Computed values

Q: What does DFT (r2SCAN) give for Si substituting for P in Ag₂CuPSe₄ in I-4 (substitution level 1/5)?
A: The a-axis lattice constant is 5.924 Å, the c lattice constant is 10.63 Å, the average of the 4 shortest interatomic distances from the doping site is 2.290 Å and the relative change in mean atomic volume is -0.011 %.

Task: estimate the DFT-LDA result for the (10-11) Au₆Cu₇ surface in R-3m (4.2 Å thick film) (remark: doubtful).
Answer: mean density of states in a window of roughly ±0.2 eV centred on E_F 0.281 states/eV per atom

Task: estimate the MS0 result for Al substituting for Zn in V₂Ir₃Zn in P4/mmm (substitution level 1/4) (remark: doubtful: it includes the strain energy of another functional's geometry).
Answer: energy of substitution -1.50 eV

Task: estimate the AM05 result for Cd substituting for Zn in Mg₅ZnO₆ in R32 (substitution level 1/4) (remark: doubtful: it includes the strain energy of another functional's geometry).
Answer: energy of substitution 1.25 eV